DFT results

Q: What does r²SCAN+rVV10 give for the reaction Cd* + F* + SiBr4(g) → CdBr* + SiFBr3(g) at a top Cd atom (originally bonded to 7 F) on CdF2 surface with (111) orientation (1.50 nm² cell) (remark: not checked against measurements)?
A: The reaction energy of the ligand's uptake is -1.58 eV.

Task: estimate the r²SCAN+rVV10 result for the reaction Hf(OH)3* + F* + H2O(g) → Hf(OH)4* + HF(g) at a top Hf atom (originally bonded to 6 F) on HfF4(100) (1.52 nm² cell) (remark: not checked against measurements).
Answer: reaction energy of the ligand's uptake 0.41 eV

Q: What does ωB97M-V//r²SCAN+rVV10 give for the reaction Zr(OiPr)* + iPrOH(g) → Zr(OiPr)2* + H* (on O) at a top Zr atom (originally bonded to 6 O) on clean m-ZrO2(-111) (1.33 nm² cell) (remark: not checked against measurements)?
A: The reaction energy of the ligand's uptake is -1.79 eV.

Q: What does RPBE//r²SCAN+rVV10 give for the reaction ZrI3* + F* + SiI4(g) → ZrI4* + SiFI3(g) at a top Zr atom (originally bonded to 6 F) on (-111) surface of β-ZrF4 (1.80 nm² cell) (remark: not checked against measurements)?
A: The reaction energy of the ligand's uptake is 0.40 eV.

Q: What does HSE06-D3(BJ)//r²SCAN+rVV10 give for the reaction Ga* + F* + Si(CH3)3(OCH3)(g) → Ga(OCH3)* + SiF(CH3)3(g) at the added Ga atom (originally bonded to 6 F) on (01-12) surface of GaF3 with one extra GaF3 unit (2.01 nm² cell) (remark: not checked against measurements; a state may be metastable)?
A: The reaction energy of the ligand's uptake is -0.93 eV.

Q: What does RPBE//r²SCAN+rVV10 give for the reaction Y* + F* + HNMe2(g) → Y(NMe2)* + HF(g) at a top Y atom (originally bonded to 3 O and 3 F) on Y2O3(111) (bixbyite, Ia-3, fluorinated surface, 3.1 F/nm²) (1.94 nm² cell) (remark: not checked against measurements)?
A: The reaction energy of the ligand's uptake is 2.60 eV.

Q: What does RPBE//r²SCAN+rVV10 give for the reaction La(NH2)2* + F* + NH3(g) → La(NH2)3* + HF(g) at a top La atom (originally bonded to 9 F) on LaF3 surface with (0001) orientation (1.33 nm² cell) (remark: not checked against measurements; a state may be metastable)?
A: The reaction energy of the ligand's uptake is 1.85 eV.

Task: estimate the r²SCAN+rVV10 result for the reaction Ca(HCOO)* + HCOOH(g) → Ca(HCOO)2* + H* (on O) at a top Ca atom (originally bonded to 5 O) on bare CaO(100) (1.37 nm² cell) (remark: not checked against measurements; a state may be metastable).
Answer: reaction energy of the ligand's uptake -2.04 eV

Task: estimate the HSE06-D3(BJ)//r²SCAN+rVV10 result for the reaction Al(NH2)* + F* + NH3(g) → Al(NH2)2* + HF(g) at a top Al atom (originally bonded to 6 F) on α-AlF3(01-12) at its sixfold site (1.92 nm² cell) (remark: not checked against measurements).
Answer: reaction energy of the ligand's uptake 0.47 eV

Task: estimate the HSE06-D3(BJ)//r²SCAN+rVV10 result for the reaction Sc* + F* + HCOOH(g) → Sc(HCOO)* + HF(g) at a top Sc atom (originally bonded to 6 F) on sixfold-coordinated site on ScF3(100) (1.62 nm² cell) (remark: not checked against measurements).
Answer: reaction energy of the ligand's uptake -0.73 eV

Task: estimate the HSE06-D3(BJ)//r²SCAN+rVV10 result for the reaction NiI* + F* + HI(g) → NiI2* + HF(g) at a top Ni atom (originally bonded to 5 F) on NiF2 surface with (110) orientation (1.20 nm² cell) (remark: not checked against measurements).
Answer: reaction energy of the ligand's uptake 0.69 eV

Q: What does ωB97M-V//r²SCAN+rVV10 give for the reaction Mn* + PF3(g) → Mn(PF3)* at a top Mn atom (originally bonded to 5 Cl) on MnCl2 surface with (10-14) orientation (1.58 nm² cell) (remark: not checked against measurements)?
A: The reaction energy of the ligand's uptake is -0.39 eV.

Task: estimate the r²SCAN+rVV10 result for the reaction Sn(acnac)2* + Hacnac(g) → Sn(acnac)3* + H* (on O) (acnac = 4-iminopent-2-en-2-olate) at a top Sn atom (originally bonded to 5 O) on bare (110) surface of rutile SnO2 (1.29 nm² cell) (remark: not checked against measurements; a state may be metastable; crowded by its periodic images; sensitive to the slab's thickness).
Answer: reaction energy of the ligand's uptake -1.47 eV

Q: What does RPBE//r²SCAN+rVV10 give for the reaction CaBr* + F* + SiBr4(g) → CaBr2* + SiFBr3(g) at a top Ca atom (originally bonded to 7 F) on CaF2 surface with (111) orientation (1.52 nm² cell) (remark: not checked against measurements; a state may be metastable)?
A: The reaction energy of the ligand's uptake is -0.33 eV.